First-principles data

| formula | symmetry | method | result |
|---|---|---|---|
| U$_{2}$C$_{2}$Se(01$\bar{1}$3) | #164 | r2SCAN+rVV10 | WF 3.6 eV |
| La$_{3}$AgGeS$_{7}$ | #173 | HSE06 | ΔH$_{f}$ -1.7 eV atom⁻¹ |